Compound  Case  Method  Remark  Bader charge of Hf (ground state) [e]  Bader charge of Hf (with the core hole, counting its charge) [e]  Range of the initial-state Hf 4f7/2 shifts over the like atoms (highest less lowest) [eV]
pristine (-111) facet of m-HfO2  surface Hf atom (bonded to 6 O, and to O of the adsorbate; 1.3 Å below the adsorbate-free surface's top heavy atom; one of 2 alike) beside intact adsorbed HCOOH, adsorption density 0.76 nm⁻²  r2SCAN on r2SCAN+rVV10 geometries  at best metastable, as a reacted form is lower  2.67  2.80  0.21